Computed values

DFT-PBE predicts that C15 ZrW2 (-2.4% equibiaxial strain in (001)) has a minimum optical phonon frequency ω_min at the Γ point (imaginary modes negative) of 133.2 cm⁻¹. DFT-PBE gives CuAu-I-type Ga2SbAs (+1.6% equibiaxial strain in (110)) a minimum optical phonon frequency ω_min at the Γ point (imaginary modes negative) of 61.46 cm⁻¹. PET-MAD-S 1.6 (machine-learned potential) gives B2 AlNi in Pm-3m (+3% biaxial strain in the (111) plane) a minimum optical phonon frequency ω_min at the Γ point (imaginary modes negative) of 259.2 cm⁻¹. DFT-PBEsol gives B2 RuAl in Pm-3m (-4.5% uniaxial strain along [001]) a minimum optical phonon frequency ω_min at the Γ point (imaginary modes negative) of 322.6 cm⁻¹. SevenNet-0 (machine-learned potential) gives potassium tantalum niobium sulfide (K2TaNbS6) in Fm-3m a minimum optical phonon frequency ω_min at the Γ point (imaginary modes negative) of -164.5 cm⁻¹. AM05 predicts that matlockite-type BaFCl has a minimum optical phonon frequency ω_min at the Γ point (imaginary modes negative) of 81.50 cm⁻¹. PET-OMat-S (machine-learned potential) gives intermetallic Ba2Pt5Pd5 in Cmmm a minimum optical phonon frequency ω_min at the Γ point (imaginary modes negative) of 58.65 cm⁻¹. PET-OMAD-S (machine-learned potential) predicts that SbGaPAs in R3m has a minimum optical phonon frequency ω_min at the Γ point (imaginary modes negative) of 49.70 cm⁻¹. AM05 predicts that Hg2SeTe in R3m has a minimum optical phonon frequency ω_min at the Γ point (imaginary modes negative) of 24.61 cm⁻¹. PET-OMat-S (machine-learned potential) predicts that Al4NPAs2 in Cm has a minimum optical phonon frequency ω_min at the Γ point (imaginary modes negative) of 75.64 cm⁻¹. PET-MAD-S 1.6+D3(BJ) (machine-learned potential) predicts that potassium sodium aluminum arsenide (K2NaAlAs2) in Ibam has a minimum optical phonon frequency ω_min at the Γ point (imaginary modes negative) of 81.23 cm⁻¹. GFN1-xTB (tight binding) gives tin silicide (SnSi2) in I-4m2 (+1.6% equibiaxial strain in (110)) a minimum optical phonon frequency ω_min at the Γ point (imaginary modes negative) of 39.45 cm⁻¹.